Calculated properties

We ran r2SCAN+rVV10 on a single Rh adatom on monolayer MoTe2 and found that its distance to the nearest Te atom (at its lowest site) is 2.49 Å, its height above the clean surface's outermost atom (at its lowest site) is 1.20 Å, its Bader charge (at its lowest site) is -0.24 e and its magnitude of its Hirshfeld spin moment (at its lowest site) is 0.53 μB.